compound & symmetry & system & method & remark & result \\
\hline
ZnAg$_{2}$Ca$_{3}$ (100) surface & Cmmm & film thickness 10.2 Å & r2SCAN meta-GGA & doubtful & density of electronic states g(E) within roughly 0.2 eV on either side of the Fermi level 0.785 states/eV per atom \\
rutile VO2 & P42/mnm & (110) surface, 12.8 Å film & r2SCAN meta-GGA & - & density of electronic states g(E) within roughly 0.2 eV on either side of the Fermi level 0.291 states/eV per atom; spin polarisation in the vicinity of the Fermi level 100 %; highest spin magnetic moment among all atomic sites 1.087 μ_B \\